DFT results

Compound & System & Functional & Result \\
\hline
third intermediate in the aqueous cleavage of the B-O bond of B(OH)F-OSi(OH)3 (a cluster model of borosilicate glass) by water (helped by H3PO4) & 3 further explicit waters, etchant at 1 mol/L, associative path; at this point: adduct & ωB97M-V/SMD//B3LYP-D4 & B(central)–O(leaving) Wiberg index 0.57; IAO-derived charge of the boron center 0.97 e; leaving-oxygen IAO charge -0.79 e \\
the first transition state in the aqueous cleavage of the B-O bond of B(OH)2-OSi(OH)3 (a cluster model of borosilicate glass) by F⁻ & 2 further explicit waters, etchant at 1 mol/L, associative path; at this point: B-F forms & ωB97M-V/SMD//B3LYP-D4 & B(central)–O(leaving) Wiberg index 0.89; IAO-derived charge of the boron center 0.93 e; leaving-oxygen IAO charge -0.90 e; Wiberg bond order of the B–F bond being formed 0.23 \\
third transition state in the aqueous cleavage of the B-O bond of B(OH)2-OSi(OH)3 (a cluster model of borosilicate glass) by water & 4 further explicit waters, in pure water, associative path; at this point: B-O breaks and 2 H transfers & ωB97M-V/SMD//B3LYP-D4 & B(central)–O(leaving) Wiberg index 0.55; IAO-derived charge of the boron center 0.90 e; leaving-oxygen IAO charge -0.85 e \\